InFe2Ge (Fm-3m, cubic)
functional: DFT-PBEsol
remark: not the ground state
density of states within about 0.2 eV of the Fermi level: 1.409 states/eV per atom
mean Fermi velocity: 2.443 10⁵ m/s
spin polarisation near the Fermi level: -53.91 %
largest spin moment on one atom: 1.621 μB

Ti2Ir2NiCuAl2 (P-4m2)
functional: DFT-PBEsol
density of states within about 0.2 eV of the Fermi level: 0.770 states/eV per atom
shear modulus (Hill average): 58.28 GPa
Young's modulus (Hill average): 159.6 GPa
elastic constant C11: 321.8 GPa
elastic constant C12: 99.16 GPa
elastic constant C13: 190.1 GPa

Ag2Te2Se (C2/m), +1.2% shear strain between [100] and [010]
functional: DFT (r2SCAN)
density of states within about 0.2 eV of the Fermi level: 0.535 states/eV per atom
energy relative to the unstrained cell: 0.040 meV/atom
shear stress: 0.051 GPa

ZrPt2SSe5 (P3m1), +2.25% uniaxial strain along [0001]
functional: LDA+SOC
density of states within about 0.2 eV of the Fermi level: 0.144 states/eV per atom

Zr2N (P4_2/mnm, tetragonal)
functional: MN15-L
density of states within about 0.2 eV of the Fermi level: 0.482 states/eV per atom

AlWV (I4mm, tetragonal)
functional: hybrid DFT (HSE06)
density of states within about 0.2 eV of the Fermi level: 0.322 states/eV per atom
mean Fermi velocity: 4.266 10⁵ m/s

Au4LiY (R3m, rhombohedral), on the lattice of YPdAu4
functional: r2SCAN-L
density of states within about 0.2 eV of the Fermi level: 0.450 states/eV per atom

Au2IrMg3 (P4/mmm, tetragonal)
functional: hybrid DFT (HSE06)
density of states within about 0.2 eV of the Fermi level: 0.233 states/eV per atom